Within hybrid DFT (HSE06), TaNbW2Co6Ni6 in Imm2, orthorhombic (remark: doubtful: it includes the strain energy of another functional's geometry) is found to have a mixing enthalpy with respect to Amm2 TaWCo3Ni3 and Amm2 NbWCo3Ni3 of -0.010 meV/atom.